Simulation summary

Q: What does GGA-PBE give for Ta3Fe2OsSb3 (Imm2)?
A: The magnetization M is 0.00 μB/atom.

Q: What does HSE give for CsRbPa2Se6 (Fm-3m)?
A: The calculated bandgap is 1.56 eV.

Q: What does r²SCAN give for Na3GdBr6 (R-3)?
A: The density is 3.70 g/cm³, the energy relative to competing phases is 12 meV/atom and the cohesive energy (E_coh) is 3.45 eV per atom.

Task: estimate the r²SCAN result for Co5Be4P (R-3m).
Answer: magnetization M 0.00 μB/atom

Task: estimate the r2SCAN+U result for Sr4Mn2Mo2O11 (P1).
Answer: average volume per atom 13.8 Å³/atom

Task: estimate the r2SCAN+U result for Fe4SiO5(PO4)F (I-4m2).
Answer: density 3.98 g/cm³ and energy relative to competing phases 33 meV/atom

Q: What does GGA-PBE give for cubic Ti₇Ni₁₆Si₆ (Fm3̄m) (compare: mixture)?
A: The equilibrium volume V0 (GGA-PBE) is 12.30 Å³/atom and the PBE formation energy is -0.646 eV per atom.

Q: What does r2SCAN+U give for monoclinic KV₂O₃ (Cm)?
A: The density is 4.49 g/cm³.

Task: estimate the r²SCAN result for Tl2SnO2F2 (I4/mmm).
Answer: average volume per atom 17.5 Å³/atom

Q: What does r²SCAN give for MnTi2N2 (P4/nmm)?
A: The magnetization M is 0.00 μB/atom.

Task: estimate the r²SCAN result for MnNi3N (Pm-3m).
Answer: magnetization M 1.08 μB/atom

Q: What does GGA-PBE give for Hf4OsCu3 (Im-3m)?
A: The E_f is -0.26 eV per atom.

Task: estimate the r2SCAN+rVV10 result for CsP2N3F2 (P31m).
Answer: E_f -1.57 eV per atom

Q: What does HSE06+D3 give for monoclinic Na₂LaBiS₄ (C2)?
A: The average volume per atom is 23.3 Å³/atom.

When CaSn(BO3)2 (R-3) is measured, the density is 4.2 g/cm³ (nordenskiöldine).
Q: What does GGA-PBE give for nordenskiöldine (CaSn(BO₃)₂)?
A: The density is 4.03 g/cm³, the energy relative to competing phases is -16 meV/atom and the cohesive energy (E_coh) is 6.04 eV per atom.

Q: What does derived from r2SCAN and from AFQMC on cohesion (with the RPA's size correction) give for tetragonal CaB₂C₂ (I4/mcm)?
A: The AFQMC cohesive energy density is 0.583 eV/Å³.